DFT results

tetragonal Ru4Zn2GaGe (space group P4/mmm), neutral V_Ge, 32-atom cell, chemical potentials of the pure elements by r²SCAN → formation energy 4.16 eV